Computed values

With AFQMC on the volume (with the RPA's size correction), we obtain for defect chalcopyrite HgGa₂Te₄ (space group I-4) an equilibrium volume V_0 from auxiliary-field QMC of 31.68 Å³ per atom, a relative change in cell volume on going from DFT to auxiliary-field QMC of -0.4 % and a B_AFQMC of 35 GPa.